Computed values

At the optB88-vdW//rev-vdW-DF2 level, CH3CH(CH2)CH3 adsorbed on Al-terminated θ-CuAl2(001) precovered with 2.7 (Cp) per nm² (1.83 nm² of surface per periodic cell) (remark: the same calculation in rev-vdW-DF2 missed its lab check on clean surfaces; the layer rearranges into a higher form than its reference, and a lower one may exist) shows a formation energy ΔEf with respect to gaseous CH4 and H2 of 2.65 eV. According to HISS, V_O near the a-HfO2/a-In2O3 interface (at a depth of 2.0 Å in amorphous HfO2 from interface 1, with 3 Hf and 1 In nearest neighbors, EF = E_VBM of a-In2O3, relative to molecular O2) (remark: one site in one model; not checked against measurements) has a formation energy of the 0 charge state of 4.93 eV. According to rev-vdW-DF2, HfCpCl adsorbed on Si-terminated HfSi(210) (axes b < c < a) (remark: this method missed its lab check) has a formation energy (reference phases: Hf(s), CH4(g), HCl(g), H2(g)) of 1.68 eV. According to optB88-vdW//rev-vdW-DF2, CH3CHCHC/Ir(100) (remark: the same calculation in rev-vdW-DF2 missed its lab check) has a formation energy ΔEf with respect to gaseous CH4 and H2 of 2.62 eV. According to r2SCAN meta-GGA, Zn_Al defect near the interface between amorphous Al2O3 and the amorphous InGaZn4O7 beneath it (0.9 Å into the amorphous Al2O3 from interface 2, at a site bonded to 5 O, Fermi level at the VBM of amorphous InGaZn4O7, against hcp Zn and fcc Al) (remark: one site in one model; not converged with the cell's size; not checked against measurements) has a formation energy of the -1 charge state of 5.77 eV. At the r2SCAN meta-GGA level, missing O atom near the interface of a HfO2 film on GaN(0001) (Ga-face (0001) GaN/a-HfO2 interface 1, site 3.7 Å into the HfO2, bonded to 3 Hf, EF = E_VBM of GaN, μ from O2 molecules) (remark: one site in one model; not checked against measurements) shows a formation energy of the 0 charge state of 6.48 eV. At the rev-vdW-DF2 level, SiH3SiH2 on Si-terminated Mo3Si(110) with 7.4 Br atoms per nm² preadsorbed (1.35 nm² of surface per periodic cell) (remark: this method missed its lab check on clean surfaces; the layer rearranges into a higher form than its reference, and a lower one may exist; an adsorbed state may be short-lived) shows a formation energy ΔEf with respect to gaseous SiH4 and H2 of 0.13 eV. At the HISS level, O at an interstitial site near the interface between the WSe2 monolayer and its amorphous HfO2 overlayer (0.2 Å into the monolayer WSe2 from interface 1, bonded to 1 Hf + 1 Se at charge 0, bonded to 3 Hf at charge -2, Fermi level at the VBM of monolayer WSe2, against O2 molecules) (remark: one site in one model; the defect moves or rebonds away from this site; not converged with the cell's size; its depth differs with its charge; not checked against measurements) shows a formation energy of the -2 charge state of -0.81 eV. According to r2SCAN meta-GGA, a near-interface V_Ga for SiO2 on polar-face GaN (GaN/SiO2, Ga-polar (0001) GaN at interface 1, 6.0 Å into GaN, 4×N coordination, EF at VBM of GaN, against α-Ga) (remark: one site in one model; the defect moves or rebonds away from this site; not converged with the cell's size; an unsure charge correction; not checked against measurements) has a formation energy of the +4 charge state of 6.64 eV and a formation energy of the +3 charge state of 6.33 eV. At the r2SCAN meta-GGA level, oxygen interstitial close to the amorphous Al2O3/amorphous InGaZnO4 interface (d = 0.9 Å from interface 2 into a-Al2O3, bonding: 2 O (q = +2), 3 Al (q = -2), EF = VBM of a-InGaZnO4, reference: molecular O2) (remark: one site in one model; not checked against measurements) shows a formation energy of the -1 charge state of 2.38 eV and a formation energy of the -2 charge state of 3.45 eV. According to RPBE//rev-vdW-DF2, Al(CH3)Cp adsorbed on Al-terminated Ni2Al3(10-11) (remark: the same calculation in rev-vdW-DF2 missed its lab check) has a formation energy E_f with respect to solid aluminum and gaseous CH4 and H2 of 6.99 eV. According to HSE06 (relaxed in HSE06), the F_O defect in a-In-Ga-Zn-O with a cation ratio of In:Ga:Zn = 1:3:2 (O position with first-shell Ga at 1.85, 1.87, 1.89 Å in the undefected host, EF at the CB minimum, (1/2)F2 and (1/2)O2 as energy references) (remark: a learned potential made the glass; not checked against measurements; one site in one model) has an energy required to form the defect in charge state +1 of 0.71 eV. At the RPBE//rev-vdW-DF2 level, atomic C adsorbed on Rh(211) precovered with 5.6 C per nm² (1.07 nm² cell) (remark: the same calculation in rev-vdW-DF2 missed its lab check on clean surfaces; the layer has a lower arrangement that the search missed) shows a formation energy ΔEf with respect to gaseous CH4 and H2 of 2.06 eV and an adsorption energy penalty vs. the clean surface (positive = weaker binding) of 0.72 eV. At the r2SCAN+rVV10 level, an O vacancy near the a-Al2O3/SnO(001) interface (depth 2.6 Å in a-Al2O3 from interface 2, 3-fold Al-coordinated site, EF = EV(SnO), O2 molecule as reference) (remark: one site in one model; not checked against measurements) shows a formation energy of the +1 charge state of 6.73 eV and a formation energy of the 0 charge state of 6.37 eV. According to r2SCAN meta-GGA, an O vacancy near the SiO2/polar-Al0.25Ga0.75N interfaces (1.4 Å into the amorphous SiO2 from interface 1, the metal face, (0001), of Al0.25Ga0.75N against SiO2, at a site bonded to 1 Ga + 2 Si, Fermi level at the VBM of Al0.25Ga0.75N, against O2 molecules) (remark: one site in one model; includes a wider rearrangement of the stack; the carrier is trapped on other atoms nearby; not converged with the cell's size; not checked against measurements) has a formation energy of the +1 charge state of 2.89 eV. At the RPBE//rev-vdW-DF2 level, SiH2CH3 adsorbed on Si-terminated PtSi(011) (axes b < a < c) precovered with 3.8 CH3 per nm² (1.58 nm² of surface per periodic cell) (remark: the same calculation in rev-vdW-DF2 missed its lab check on clean surfaces) shows an E_f [CH4(g)/SiH4(g)/H2(g) reference] of 0.00 eV and an adsorption energy penalty vs. the clean surface (positive = weaker binding) of 0.23 eV.